Within RPBE, a (111) film of Ni3Ga (about 8 Å thick, with Al for the outermost Ga) is found to have an electronic DOS in a window of about ±0.2 eV centered on the Fermi energy of 0.956 states/eV per atom, a spin polarization near the Fermi level of -44.04 % and a largest local spin magnetic moment μ_spin of 0.292 μB.
Within PET-OMat-S+D3(BJ) (machine-learned potential), S_Cl in cubic AgMoRb2Cl6 (Fm-3m) (1 in 18) is found to have a substitutional energy of 1.52 eV.
Y3ErNi4Sb4 (P-43m) was studied in PET-OMat-S (machine-learned potential), where its v_t (polycrystal) equals 2.826 km/s and its Debye temperature derived from elastic moduli equals 336.5 K.
Within PBEsol, orthorhombic ordered In0.4Al0.6P(100) surface (Imm2) (4.0 Å film) is found to have an E_vac − E_VBM of 5.84 eV.
A two-dimensional (2D) nanosheet of trigonal ScGe2SbS5 (P3m1) (1 layer) was studied in r2SCAN (remark: doubtful), where its EA equals 5.59 eV.
Within r2SCAN, a (100) film of IrCoGeSi (about 14 Å thick (on the ordered crystal's own axes), with Ta for the outermost Ge) is found to have a work function Φ of 4.10 eV.
orthorhombic GaIn2As3(010) surface (Imm2) (12.6 Å film) was studied in PBEsol, where its E_vac − E_VBM equals 4.78 eV.
Within r2SCAN, Ce substituting for Ca in CaB3C3 (R3m) (1 in 4) is found to have an electronic DOS in a window of about ±0.4 eV centered on the Fermi energy of 0.280 states/eV per atom.
orthorhombic SnHfS4(110) surface (Imma) (5.1 Å film) was studied in PBEsol, where its E_vac − E_VBM equals 5.99 eV.
cubic SnIn (Pm-3m) was studied in LDA (remark: doubtful: it includes the strain energy of another functional's geometry), where its ΔE_mix vs. Im-3m In and Im-3m Sn equals 9.963 meV per atom.
Within PBE, rhombohedral InAgAsI(11-20) surface (R3m) (6.5 Å film) is found to have an EA of 4.25 eV.
A sheet of Bi5SbTe9 (Cm) (2 layers) was studied in r2SCAN+D3(BJ) (remark: doubtful), where its E_vac − E_VBM equals 5.17 eV.
B19 PdTi(100) surface (Pmma) (11.5 Å film) was studied in PBE, where its average nearest-neighbor distance equals 2.690 Å, its slab thickness between the outermost nuclei equals 9.113 Å and its minimum atomic pair distance r_min equals 2.658 Å.
Within optB88-vdW, a two-dimensional (2D) nanosheet of molybdenum dioxide is found to have an EA of 6.28 eV.
rhombohedral ordered Zr0.5Hf0.5C(10-10) surface (R-3m) (5.7 Å film) was studied in PET-OMat-S (machine-learned potential), where its surface energy per unit area equals 3.40 J/m^2.
Si substituting for Ga in In2ScGaO6 (R3) (1 in 4) was studied in PBE, where its calculated widest gap in the density of states around E_F equals 2.332 eV and its calculated ε(lowest unoccupied) − ε(highest occupied) equals 0.000 eV.
A sheet of ZrMo2O8 (P-3m1) (1 layer) was studied in LDA (remark: doubtful: it includes the strain energy of another functional's geometry), where its formation energy per atom equals -2.59 eV atom⁻¹.
Neutral Si_C (site 1 of 2) in hexagonal silicon carbide (P6_3mc) (under +3.6% of biaxial strain in the (0001) plane, 32-atom cell, Si-rich) was studied in revPBE (remark: doubtful: it includes the strain energy of another functional's geometry), where its formation energy E_f equals 3.21 eV.
Within revPBE, a two-dimensional (2D) nanosheet of O1-nickel dioxide (P-3m1) (3 layers) is found to have an E_vac − E_VBM of 7.79 eV.
A two-dimensional (2D) nanosheet of hexagonal MoSTe (P6_3mc) (2 layers) was studied in LDA (remark: doubtful), where its work function Φ equals 3.58 eV.
CSi3 (P-4m2) was studied in LDA, where its cell length a equals 3.384 Å, its length of lattice vector c equals 4.985 Å, its crystal density equals 2.801 g/cm³, its average nearest-neighbor distance equals 2.036 Å and its mean interatomic distance between carbon and its 4 nearest neighbouring atoms equals 1.962 Å.
rhombohedral BiSbSeTe2 (R3m) was studied in PBE+D3(BJ), where its Voigt–Reuss–Hill shear modulus equals 24.87 GPa, its E_Hill equals 61.87 GPa, its stiffness matrix element C11 equals 81.92 GPa, its stiffness matrix element C12 equals 21.45 GPa and its stiffness matrix element C13 equals 27.99 GPa.
A two-dimensional (2D) nanosheet of monoclinic WTaS4 (Cm) (2 layers) was studied in r2SCAN+D3(BJ)-ATM, where its work function Φ equals 6.01 eV.
Within PBEsol+D3, Zn_In in CuPt-ordered In0.5Ga0.5As (under -1% of biaxial strain in the (0001) plane ({111} on the underlying cubic axes), 25% Zn) is found to have a calculated ε(lowest unoccupied) − ε(highest occupied) of 0.000 eV.
Pb substituting for In in delafossite AgInO2 (R-3m) (1 in 7) was studied in PBE (remark: doubtful: it includes the strain energy of another functional's geometry), where its substitutional energy equals 1.62 eV.
trigonal ordered Hg0.5Zn0.5Se (P3m1) was studied in Stillinger-Weber (force field), where its stiffness matrix element C44 equals 17.42 GPa, its Poisson's ratio (Voigt–Reuss–Hill average) equals 0.331, its polycrystalline P-wave velocity equals 3.573 km/s, its v_t (polycrystal) equals 1.798 km/s and its Debye temperature derived from elastic moduli equals 204.5 K.
Within PW91, a (110) slab of vacancy-ordered double perovskite cesium hexachloroplumbate(IV) (15.3 Å film) is found to have an EA of 5.95 eV.
Within RPBE, Rb2CdHgF6 (Fm-3m) is found to have a Voigt–Reuss–Hill shear modulus of 19.34 GPa, an E_Hill of 52.01 GPa, a highest zone-center phonon frequency of the computed cell of 453.2 cm-1, a Poisson's ratio (Voigt–Reuss–Hill average) of 0.344, a polycrystalline P-wave velocity of 4.002 km/s and a v_t (polycrystal) of 1.950 km/s.
Within PBE+D3, Al_Mg in monoclinic magnesium metasilicate (C2/m) (1 in 6) (remark: doubtful) is found to have a net spin magnetisation per cell of 0.333 μB and a largest local spin magnetic moment μ_spin of 0.254 μB.
Within PBE, a neutral Zn vacancy in MgZnO2 (R-3m) (under -1.6% of biaxial strain in the (0001) plane ({111} on the underlying cubic axes), 28-atom cell) (remark: doubtful: the moment doesn't fit the electron count, so bands are partly filled on this k-mesh) is found to have a net spin magnetisation per cell of 1.286 μB and a largest local spin magnetic moment μ_spin of 0.089 μB.
In the lab, AlN (P63mc) shows an ionisation energy of 9.5 eV (air-exposed epitaxial film, unchanged after sputter and anneal, synchrotron ARUPS). wurtzite aluminum nitride(11-20) surface (P6_3mc) (11.0 Å film) was studied in PBEsol, where its E_vac − E_VBM equals 5.85 eV.
Within r2SCAN, neutral Se_i in marcasite-type iron diselenide (Pnnm) (24-atom cell) is found to have a calculated ε(lowest unoccupied) − ε(highest occupied) of 0.000 eV.